HSE06 on r2SCAN geometries predicts that a Zn atom (bonded to 4 O; 3.93 Å from the defect) (the lower in coupling of 2 such) at an O vacancy holding one H (charge +1; as H on metal; the missing O was bonded to 1 In, 1 Ga and 2 Zn; nearest metals Zn at 1.6 Å, In at 2.2 Å, Zn at 2.6 Å, Ga at 3.1 Å and In at 3.4 Å) in a-InGaZnO$_{4}$ (cooling rate 270 K/ps) (remark: such values missed their lab check; a learned potential made the glass; includes a lasting rearrangement of the glass) has a ⁶⁷Zn quadrupole coupling constant (C_Q) of 15.9 MHz.